Computed values

| Compound | Case | Method | Result |
|---|---|---|---|
| the gas-phase protolysis Ti(N(CH3)2)4 + H2O2 → Ti(N(CH3)2)3(OOH) + HN(CH3)2 | - | ωB97X-D3(BJ) | Ti-N distance (reacting bond in the first reactant) 1.90 Å; Ti-N Mayer bond order (reacting bond in the first reactant) 0.96; Hirshfeld charge on the Ti in the first reactant 0.51 e; H-O distance (reacting bond in the second reactant) 0.97 Å; H-O Mayer bond order (reacting bond in the second reactant) 0.98 |
| third transition state in the aqueous cleavage of the Ti-N bond of TiF3-NHTi(OH)3 (a cluster model of the oxidised surface of a nitride of Ti) by HF with H3O⁺ | 3 further explicit waters, etchant at 1 mol/L, its parts already together, a path on which the metal first binds the new group; at this point: Ti-N breaks and H transfer | B3LYP-D4/C-PCM | Ti-N distance (bond to the leaving group) 2.859 Å; magnitude of the imaginary frequency 63 cm-1 |